DFT results

## orthorhombic In4PAsSb2 (Amm2), As-site S (S(As)), 1 in 4
DFT-LDA results
substitution energy E_sub: -0.35 eV